DFT (PBEsol) run on BaPb3S4 (space group Cmmm), -1.6% uniaxial strain along [010] (remark: without LO-TO splitting) finished: ω_max(Γ) = 258 1/cm
MACE-MPA-0 (machine-learned potential) run on BaSrMg2 (space group P4/mmm) finished: minimum optical phonon frequency ω_min at the Γ point (imaginary modes negative) = 41.18 1/cm